DFT results

HSE06 gives a neutral Pt vacancy (site 3 of 4) in Pt4CuAl7 in R3m (pure-element reservoirs, 48-atom supercell) (remark: doubtful: it includes the strain energy of another functional's geometry) an E_form of 3.38 eV. r2SCAN predicts that a neutral Co vacancy in Co2AuSe4 in I4_1/amd (pure-element reservoirs, 28-atom supercell) has an E_form of 2.41 eV. PBEsol predicts that a neutral Ir-on-Ni antisite (next to 2 Ir, 6 Ni and 4 Rh) in IrRh2Ni5 in I4/mmm (pure-element reservoirs, 32-atom supercell) has an E_form of 0.05 eV. AM05 predicts that a neutral B vacancy in Ba2MgB2S6 in C2/m (pure-element reservoirs, 33-atom supercell) (remark: doubtful: it includes the strain energy of another functional's geometry) has an E_form of 2.98 eV. PBEsol predicts that a neutral Pb-on-Sn antisite (site 1 of 2) in PbSnSe2 in P-1 (pure-element reservoirs, 24-atom supercell) has an E_form of -0.16 eV. HSE06 gives a neutral Nb vacancy (site 1 of 3) in Ta5Nb3C4 in Cm (pure-element reservoirs, 36-atom supercell) (remark: doubtful: it includes the strain energy of another functional's geometry) an E_form of 5.54 eV. MS1 gives the neutral F interstitial in Cd3Hg2ZnTe6 in P1 (pure-element reservoirs, 36-atom supercell) (remark: doubtful: it includes the strain energy of another functional's geometry) an E_form of -1.87 eV. PET-OMat-S (machine-learned potential) predicts that a neutral Ir vacancy in SrMg2Ir4Si4 in I-42m (33-atom cell, from the pure elements) has an E_form of 2.52 eV. HSE06 predicts that a neutral Hf-on-vanadium antisite in a sheet of HfTiV2Se8 (pure-element reservoirs, 36-atom supercell) (remark: doubtful: it includes the strain energy of another functional's geometry) has an E_form of -1.40 eV. PBEsol predicts that a neutral Ag vacancy in BaSrAg2Zn2 in P-3m1 (pure-element reservoirs, 24-atom supercell) has an E_form of 0.77 eV. HSE06 gives a neutral Zn-on-Cd antisite (site 1 of 2) in MgCd2Zn3Se6 in Cm (pure-element reservoirs, 36-atom supercell) (remark: doubtful: it includes the strain energy of another functional's geometry) an E_form of -0.27 eV. HSE06 predicts that a neutral Ni vacancy (next to 10 Ni) in HfNi11P in C2/m (pure-element reservoirs, 26-atom supercell) (remark: doubtful: it includes the strain energy of another functional's geometry) has an E_form of -3.05 eV. PBEsol+D3(BJ) gives a neutral Ga vacancy in MgGaAlO4 in C2/m (pure-element reservoirs, 42-atom supercell) (remark: doubtful: it includes the strain energy of another functional's geometry) an E_form of 8.88 eV. SevenNet-0 (machine-learned potential) gives a neutral Ti vacancy (site 3 of 3) in Ti3Ta2NbRu6 in I4mm (pure-element reservoirs, 24-atom supercell) an E_form of 2.54 eV. r2SCAN gives a neutral Pt vacancy in Mn2FePt2Ni7 in Cmmm (24-atom cell, from the pure elements) an E_form of 2.79 eV. PBEsol predicts that a neutral Ga vacancy in Ca5GaGe2 in I4/mcm (32-atom cell, from the pure elements) has an E_form of 1.10 eV.